optB88-vdW predicts that a 2D slab of HfSe₃Sn (P2₁/m, No. 11) (2 monolayers) has a computed lowest direct band-gap energy E_dir of 0.447 eV.
HSEsol predicts that the (110) facet of InN₄ScY₂ (Pmm2, No. 25) (t_film = 8.4 Å) has a computed lowest direct band-gap energy E_dir of 1.030 eV.
LDA gives the (11-20) surface of InGaAl3P5 (R3m) (3.9 Å film) a computed lowest direct band-gap energy E_dir of 2.153 eV.
r2SCAN+D3(BJ) gives a sheet of TeS2 (C2) (2 layers) a computed lowest direct band-gap energy E_dir of 2.147 eV.
HSE06 predicts that the (100) facet of Hg₅SeTe₄ (I4̄, No. 82) (t_film = 10.2 Å) has a computed lowest direct band-gap energy E_dir of 1.936 eV.
HISS predicts that ScSeCl (Pmmn) has a computed lowest direct band-gap energy E_dir of 2.851 eV.
HSE06 predicts that Rb2ZnGe (Cmcm) has a computed lowest direct band-gap energy E_dir of 0.872 eV.
HSE06 gives the (100) facet of AlGa₄Sb₅ (I4̄m2, No. 119) (t_film = 8.7 Å) a computed lowest direct band-gap energy E_dir of 1.133 eV. In the lab, Al0.2Ga0.8Sb (alloy, F-43m) shows a band gap of 0.94 eV (300 K, cast ingot, p-type 8.6e17 to 2.8e18 cm-3, optical).